Q: What does r2SCAN molecular dynamics give for the recoil ejection of HfCl from the surface of HfO2(-111) (monoclinic), bare then modified, O ⟶ 2 Cl at 0.8 nm⁻² (outward kick normal to the surface on all of HfCl including shared ligands, 6 Hf-O and 1 Cl-Hf bonds to the surface, Hf 2.45 Å below the highest atom, A = 1.31 nm², T = 0 K) (remark: not checked against measurements; it probably comes clear as an ion, and the cost of making it neutral is counted)?
A: The estimated kinetic energy of outward center-of-mass motion of escaped HfClO2 for a recoil of 19.76 eV is 0.51 eV.